{"formula": "interstitial H near the interface of orthorhombic HfO2(100) on amorphous SiO2", "case": "0.9 Å into the amorphous SiO2 from interface 1, bonded to 1 O at charge +1, bonded to 1 Si at charge -1", "xc": "r²SCAN", "remark": "one site in one model; one charge is only metastable; the H stays a proton, with its electrons on the stack's own atoms; the same calculation in HSE06 missed its lab check", "trap level Et(+1/0) referenced to EV of orthorhombic HfO2 [eV]": 4.94}
{"formula": "C substituting for O, with F added, near the a-SiO2/a-InGaZnO4 interface", "case": "5.4 Å from interface 1 on the amorphous InGaZnO4 side", "xc": "HISS", "remark": "one site in one model; the glass itself may hold the carrier; includes a wider rearrangement of the stack; an unsure charge correction; the same calculation in HSE06 missed its lab check", "Fermi level above the amorphous InGaZnO4 VBM at which charge states +5 and +3 have equal formation energy [eV]": 3.35}
{"formula": "F⁻-induced Sc–N bond scission in the ScN model cluster Sc(OH)2(H2O)-NHSc(OH)2(H2O) in water", "case": "3 additional explicit H₂O, etchant at 1 mol L⁻¹, path starting with binding of the new group at the metal center", "xc": "ωB97M-V/SMD//B3LYP-D4", "remark": "this method missed its lab check; includes the metal's uptake of water; the metal may hold too few waters; forms with a further bridge, which can be much lower, were left out", "electronic energy of the reactant complex relative to the isolated reactants [kJ/mol]": -154.3, "electronic energy of the exit-channel complex relative to the separated-reactant asymptote [kJ/mol]": -226.0}
{"formula": "amorphous Ga-Zn-O with Ga:Zn = 5:1", "case": "Zn atom (bonded to 5 O at 1.97 to 2.23 Å), melt-quench model no. 3, without defects", "xc": "HSE06 on r²SCAN geometries", "remark": "such values missed their lab check; a learned potential made the glass", "⁶⁷Zn NMR quadrupolar coupling parameter C_Q [MHz]": -11.5}
{"formula": "HfO2", "sg": "Pca2_1", "case": "substitutional Sc on the Hf site complexed with substitutional Si on the Hf site, charge 0, spin 1/2, about C1 symmetry, nucleus: O with 3 Hf at 2.01 to 2.22 Å, 2.77 Å from the atom with the most spin", "xc": "r²SCAN on HSE06 geometries", "remark": "a lower, rearranged state exists; the electron may be partly the host's own; in a test radical the isotropic part was over 25% off the all-electron value", "isotropic ¹⁷O hyperfine constant A_iso [MHz]": -8.75, "¹⁷O dipolar hyperfine coupling T (A∥ = a_iso + 2T) [MHz]": -6.94}
{"formula": "the reaction Si2Cl6* → SiCl2SiCl3* + Cl* on Si-terminated NiSi2(111) precovered with 5.2 CH2CHCH2 per nm²", "case": "1.15 nm² cell", "xc": "harmonic transition-state theory on RPBE//rev-vdW-DF2", "remark": "the surface itself rearranges; the layer has a lower arrangement that the search missed; the search may have missed a lower arrangement of the layer; the barrier may be too low, as DFT didn't follow the whole path; may be too fast, as any rise to the separated fragments isn't counted; the reactant is unbound in this method, so this means little", "decadic logarithm of the forward rate coefficient in s⁻¹ at 200 °C": -21.5, "decadic logarithm of the forward rate coefficient in s⁻¹ at 300 °C": -15.5, "decadic logarithm of the forward rate coefficient in s⁻¹ at 400 °C": -11.2}
{"formula": "clean (100) surface of Cu", "case": "reaction N2H4 → NH2* + NH2* (dissociative adsorption), 1.01 nm² surface cell", "xc": "transition-state theory on rev-vdW-DF2//r²SCAN+rVV10", "remark": "r2SCAN+rVV10 missed its lab check on barriers", "base-10 logarithm of the rate constant (s⁻¹) at 400 °C, with the adsorbed state as the initial state": 8.8}
{"formula": "reaction Zr(CH3)Cp2* → ZrCp2* + CH3* on Al-terminated D023-ZrAl3(110)", "xc": "harmonic transition-state theory on r²SCAN+rVV10//rev-vdW-DF2", "remark": "the same calculation in rev-vdW-DF2 missed its lab check on barriers", "decadic logarithm of the forward rate coefficient in s⁻¹ at 200 °C": 7.2, "decadic logarithm of the forward rate coefficient in s⁻¹ at 300 °C": 8.2, "decadic logarithm of the forward rate coefficient in s⁻¹ at 400 °C": 8.9, "log10 kb (s⁻¹ per site, unit coverages) at 300 °C": 6.6}
{"formula": "B at the Σ11 (332) symmetric tilt grain boundary about [1-10] in bcc W", "case": "area per solute atom of 0.94 nm²", "xc": "RPBE", "remark": "only its sign in r2SCAN was checked against measurements", "Rice-Wang strengthening energy per solute atom (positive = strengthening, negative = embrittling), solute in its most stable site on either fracture surface [eV]": 0.47}
{"formula": "amorphous In-Ga-O with In:Ga = 1:5", "case": "O atom (neighbours Ga at 1.84 Å (which has 4 O), Ga at 1.96 Å (5 O), In at 2.12 Å (5 O)), undefected host, quenched structure no. 7, broadening width 1 eV, energies corrected to reproduce the experimental peak in ZnO", "xc": "r²SCAN with half a core hole", "remark": "not checked against measurements; a learned potential made the glass", "X-ray absorption cross-section σ at O K-edge peak 1 of 3 [Mb]": 1.07, "σ_abs at O K-edge peak 2 of 3 [Mb]": 0.91, "O K-edge XANES intensity at the top of peak 3 of 3 (as a cross section) [Mb]": 0.87}
{"formula": "the aqueous cleavage of the Si-O bond of SiF3-OTi(OH)3 (a cluster model of a silicate of Ti) by HF with H3O⁺", "case": "3 further explicit waters, etchant at 1 mol/L, its parts already together, an alternative to the lowest path found, associative path", "xc": "PBE0-D3(BJ)/SMD//B3LYP-D4", "remark": "this method missed its lab check; the metal has fewer neighbors than in many solids, so may react far more easily than its film; the metal may hold too few waters; forms with a further bridge, which can be much lower, were left out", "Gibbs free energy barrier at 25 °C (largest rise from the reactants or any preceding minimum) [kJ/mol]": 41.7}
{"formula": "addition WOF4(g) + HCOOH(g) → W(HCOO)(OH)F4(g)", "xc": "ωB97M-V on a saddle from the learned potential OrbMol-v2", "remark": "not checked against measurements; DFT didn't confirm this saddle", "saddle-point electronic energy on the singlet PES relative to the reactant asymptote [kJ/mol]": 9.0}